DFT results

compound; system; method; remark; ionization energy [eV]
CoBr2; sheet, two layers, parallel, Br over Br; HSEsol; doubtful: the run may have ended in a false, metastable or unconverged electronic or spin state; 7.29
gallium selenide; free-standing 2D crystal, two monolayers stacked with a 180° twist, selenium over hollow sites; LDA; -; 5.66
MoTe2; sheet, two layers, turned 180°, Te over Te; optB88-vdW; -; 5.13
InS; sheet, two layers, turned 180°, S over In; LDA; -; 6.26
gallium(II) sulfide; free-standing 2D crystal, parallel-stacked bilayer, S on top of S; HSE06@PBE; -; 6.57
SnZnTe2; free-standing 2D crystal, 2L, θ = 0°, Te-over-hollow registry; r2SCAN+D3(BJ); doubtful; 5.90
SbBiSeTe2; free-standing 2D crystal, parallel-stacked bilayer, Te on top of Te; PBEsol+D3; doubtful; 4.90
platinum dioxide; free-standing 2D crystal, parallel-stacked bilayer, O on top of O; HSE06@PBE; -; 8.09
MoSeTe; free-standing 2D crystal, two monolayers in the same orientation, tellurium above molybdenum; r2SCAN; doubtful; 5.67
hafnium diselenide; free-standing 2D crystal, untwisted bilayer, Se over a subsurface Se site of the other layer; LDA; -; 5.67
platinum diselenide; free-standing 2D crystal, two monolayers in the same orientation, selenium above platinum; HSE06@PBE; -; 5.39
molybdenum diselenide; free-standing 2D crystal, two monolayers stacked with a 180° twist, selenium above selenium; PBE+D3(BJ); -; 5.29
indium monotelluride; free-standing 2D crystal, parallel-stacked bilayer, Te on top of Te; LDA; -; 5.34
SnBiSbS4; free-standing 2D crystal, two monolayers in the same orientation, sulfur above antimony; PBE0@PBE; doubtful; 6.28
zirconium disulfide; free-standing 2D crystal, two monolayers stacked with a 180° twist, sulfur above sulfur; optB88-vdW; -; 6.84
PtSSe; free-standing 2D crystal; LDA; doubtful; 6.54
tungsten disulfide; free-standing 2D crystal, double layer, interlayer rotation 180°, S at the W top site; PBE+D3(BJ); -; 5.28
MoSTe; free-standing 2D crystal, double layer, interlayer rotation 180°, S at the Mo top site; r2SCAN; doubtful; 3.36
HfSSe; sheet; LDA; doubtful; 5.84
WSeTe; free-standing 2D crystal, double layer, interlayer rotation 180°, Te at the W top site; LDA; doubtful; 5.28
ordered InSe0.5S0.5; free-standing 2D crystal; HSE06; doubtful; 6.82
tungsten ditelluride; free-standing 2D crystal; rev-vdW-DF2; -; 4.91
bismuth(III) sulfide; free-standing 2D crystal; SCAN; -; 6.62
bismuth telluride; free-standing 2D crystal, untwisted bilayer, Te over a subsurface Te site of the other layer; HSE06@PBE; -; 5.06